Compound	Space group	System	Method	Remark	Result
MgHg2Zn2Te5	I-4m2	Al substituting for Mg, 1 in 5	PBEsol	doubtful	substitution energy 1.42 eV
W2S3Se	Cm	ultrathin sheet, 1-layer slab	HSE06@PBE	doubtful	electron affinity 3.59 eV
Pb2O3	Pnma	(001) surface, 8.8 Å film	HISS	-	electron affinity 3.78 eV
Sr2MnTe2F2	P-4m2	chromium incorporated on the manganese sublattice, 1/4 substitution	r2SCAN	-	substitution energy 1.24 eV
ZrCr6Ge6	P6/mmm	-	PET-OMat-S (machine-learned potential)	-	elastic constant C44 103.0 GPa; Poisson's ratio (Hill average) 0.236; longitudinal speed of sound in a polycrystal 6.227 km/s; transverse speed of sound in a polycrystal 3.659 km/s; elastic Debye temperature 500.3 K
Zr3NbN3	Cmcm	-	HSE06	doubtful: it includes the strain energy of another functional's geometry	formation energy -1.53 eV/atom
Co3Cu2Al8	Cmmm	-	r²SCAN+rVV10	-	formation energy -0.31 eV/atom
CoAlCl6	-	Rh substituting for Co in a sheet, 1 in 4	SCAN+rVV10	-	electron affinity 5.43 eV